Calculated properties

Crystal & Case & Method & Remark & Result \\
\hline
gaseous CH2=CF & name: 1-fluorovinyl radical & B2GP-PLYP-D3(BJ)//ωB97X-D3(BJ) & not checked against measurements & IE_v 10.59 eV; vertical electron affinity 0.72 eV; vertical detachment energy (VDE) of the anion 2.18 eV \\
gaseous Ge(SH) & name: (sulfanyl)germanium & CCSD(T)//ωB97X-D3(BJ) & not checked against measurements & IE_v 7.40 eV; adiabatic ionization energy (AIE) 7.34 eV; vertical electron affinity 0.83 eV; AEA 1.00 eV; vertical detachment energy (VDE) of the anion 1.13 eV \\
gaseous ScHCl2 & name: dichlorohydridoscandium & B2GP-PLYP-D3(BJ)//ωB97X-D3(BJ) & not checked against measurements & IE_v 10.66 eV; adiabatic IE with rearrangement upon ionization 9.30 eV; vertical electron affinity 1.23 eV; AEA 1.47 eV; vertical detachment energy (VDE) of the anion 1.72 eV \\
gaseous SnMe2I & name: iododimethyltin & CCSD(T)//ωB97X-D3(BJ) & not checked against measurements & IE_v 7.58 eV; adiabatic ionization energy (AIE) 6.81 eV; AEA 2.50 eV \\
gaseous SbFBr & name: bromofluoroantimony & ωB97M-V//ωB97X-D3(BJ) & not checked against measurements & IE_v 8.46 eV; adiabatic ionization energy (AIE) 8.35 eV; vertical electron affinity 1.52 eV \\
gaseous P(CF3) & name: (trifluoromethyl)phosphorus & B2GP-PLYP-D3(BJ)//ωB97X-D3(BJ) & not checked against measurements & IE_v 10.59 eV; adiabatic IE with rearrangement upon ionization 8.18 eV; vertical electron affinity 1.59 eV; AEA 1.77 eV; vertical detachment energy (VDE) of the anion 1.91 eV \\
gaseous V(OiPr)3 & name: triisopropoxovanadium & B2GP-PLYP-D3(BJ)//ωB97X-D3(BJ) & not checked against measurements & IE_v 6.66 eV; adiabatic ionization energy (AIE) 5.89 eV; vertical electron affinity 0.01 eV; AEA 0.78 eV \\
gaseous TaO(OH)2 & name: dihydroxooxotantalum & CCSD(T)//ωB97X-D3(BJ) & not checked against measurements & IE_v 8.23 eV; adiabatic ionization energy (AIE) 7.78 eV; vertical electron affinity 1.10 eV; AEA 1.26 eV; vertical detachment energy (VDE) of the anion 1.34 eV \\
gaseous TeH(SH) & name: hydrido(sulfanyl)tellurium & B2GP-PLYP-D3(BJ)//ωB97X-D3(BJ) & not checked against measurements & IE_v 8.84 eV; adiabatic ionization energy (AIE) 8.35 eV; vertical electron affinity 0.05 eV; AEA 1.05 eV; vertical detachment energy (VDE) of the anion 1.89 eV \\
gaseous Sn(NHMe)4 & name: tetrakis(methylamido)tin & B2GP-PLYP-D3(BJ)//ωB97X-D3(BJ) & not checked against measurements & IE_v 8.09 eV; adiabatic ionization energy (AIE) 7.51 eV; AEA 0.10 eV; vertical detachment energy (VDE) of the anion 1.38 eV \\
gaseous SnMeBr2 & name: dibromo(methyl)tin & ωB97M-V//ωB97X-D3(BJ) & not checked against measurements & IE_v 8.49 eV; adiabatic ionization energy (AIE) 7.58 eV; vertical electron affinity 2.46 eV; AEA 3.18 eV; vertical detachment energy (VDE) of the anion 3.60 eV \\
gaseous GeH3(NiPr2) & name: (diisopropylamino)germane & PBE0-D3(BJ)//ωB97X-D3(BJ) & not checked against measurements & IE_v 7.57 eV; adiabatic ionization energy (AIE) 7.17 eV \\
gaseous BHBr2 & name: dibromoborane & PBE0-D3(BJ)//ωB97X-D3(BJ) & - & IE_v 10.59 eV; adiabatic ionization energy (AIE) 10.37 eV \\
gaseous MoCpMe(CO)3 & name: tricarbonyl(cyclopentadienyl)(methyl)molybdenum & B2GP-PLYP-D3(BJ)//ωB97X-D3(BJ) & not checked against measurements & IE_v 7.84 eV; adiabatic ionization energy (AIE) 7.52 eV; adiabatic EA with rearrangement of the anion 0.72 eV; vertical detachment energy of the rearranged anion 2.81 eV \\
gaseous GeCl3(OiPr) & name: trichloro(isopropoxy)germane & ωB97M-V//ωB97X-D3(BJ) & not checked against measurements & IE_v 10.66 eV; vertical electron affinity 0.09 eV; AEA 1.64 eV; vertical detachment energy (VDE) of the anion 3.37 eV \\
gaseous SeH(NEtMe) & name: (ethylmethylamido)hydridoselenium & ωB97M-V//ωB97X-D3(BJ) & not checked against measurements & IE_v 8.87 eV; adiabatic electron affinity (AEA) with the anion as a loose complex of fragments 0.49 eV; VDE of the anionic complex of weakly interacting fragments 2.49 eV \\